1. beta-Al2TiO5 (Cmcm), S substituting for O (next to 2 Al and 1 Ti), 1 in 30: r2SCAN substitutional energy 4.80 eV